{"formula": "reaction AlH(CH3)2* → AlH(CH3)* + CH3* on Al-terminated γ-TiAl(110) precovered with 7.3 Br per nm²", "case": "1.37 nm² cell", "xc": "r2SCAN+rVV10//rev-vdW-DF2", "remark": "this method puts whole depositions too far uphill; the surface itself rearranges; the layer rearranges into a lower form than its reference; an adsorbed state may be short-lived; the layer has a lower arrangement that the search missed; may include a further rebuilding of the surface; the slab's lower magnetic state isn't used", "ΔE_rxn (species adsorbed separately) [eV]": -0.35}